First-principles data

Crystal	Space group	Case	Theory	Result
monoclinic Cu<sub>4</sub>GaGe	#12	neutral Ga-on-Cu antisite defect (next to 7 Cu, 4 Ga and 1 Ge), 24-site supercell, all Δμ = 0 relative to the elemental phases	DFT (PBEsol)	energy of formation 0.43 eV
monoclinic Fe<sub>4</sub>Pt<sub>3</sub>CuNi	#8	-	BEEF-vdW	density of states within about 0.4 eV of the Fermi energy 0.773 states/eV per atom; spin polarisation of the electronic states near the Fermi level -49.82 %; largest atomic spin magnetic moment 2.822 μB